Simulation summary

optB88-vdW//r2SCAN+rVV10 gives the reaction Ru(EtCp)2 → Ru(EtCp)* + EtCp* (Ru(EtCp)2 = bis(ethylcyclopentadienyl)ruthenium) on bare a-HfO$_2$ (cell footprint 1.19 nm²) (remark: r2SCAN+rVV10 missed its lab check on barriers; a lower path may exist; one patch of a glass that a learned potential made) a transition-state energy (relative to the separated reactants) of 0.84 eV.